At the PBEsol ΔSCF on HSE06 geometries level, a Si atom (bonded to 3 Si at 2.39 to 2.44 Å; 0.0 Å from the defect's centre; 0.5 Å into the Si from the interface) at a Si dangling bond (backed by three Si, a model of the Pb1 centre) (charge -1; 0.5 Å into the Si from the interface) in a stack of Si(001)–SiO2 interface model 4 (remark: atoms' shifts narrowly missed their lab check; one small model of the interface; the frozen core made Si's shifts 12% too large in test molecules) shows a Si 2p binding energy minus its mean over interior atoms of the silicon without the defect of -1.16 eV, a Si 2p binding energy shift due to initial-state effects, relative to the line averaged over the silicon interior before the defect is introduced of -1.15 eV and a Si 2p final-state shift, referenced to the mean peak position in the interior of the pristine Si of -0.01 eV.